[r²SCAN] MnV2S4 (C2/m): site moments (Mn) = 4.21 μB, site moments (V) = -1.59 μB
[r²SCAN] Eu(OH)2·H2O (P21/m): site moments (Eu) = 6.76 μB
[r²SCAN] Ra2GdPaO6 (Fm-3m, cubic): site moments (Gd) = 6.84 μB
[r²SCAN] ScZrMnNi3 (R3m, rhombohedral): site moments (Sc) = -0.28 μB, site moments (Zr) = -0.37 μB, site moments (Mn) = 3.14 μB, site moments (Ni) = 0.36 μB